Calculated properties

HISS predicts that V_N near the Si3N4/Si(001) interface (0.3 Å into the amorphous Si3N4 from interface 1, total charge +1, reaction: among the atoms of the N vacancy + H2, a step that breaks H-H and forms Si-H, Si-N and Si-H) (remark: one path at one site in one model; a more direct path may be much lower; not checked against measurements) has a forward barrier of 0.05 eV and a reverse barrier of 2.59 eV.
r2SCAN gives a Si dangling bond (backed by two Si and one Ge, a centre of the Pb family) near the interface of SiO2 on fully strained Si0.75Ge0.25(001) (a_∥ = a_Si) (0.9 Å into the Si0.75Ge0.25 from interface 1, total charge 0, reaction: Si• + H2 → Si-H + H) (remark: one path at one site in one model; the released atom ends up bonded, not free; the same calculation in HSE06 missed its lab check) a forward barrier of 1.14 eV.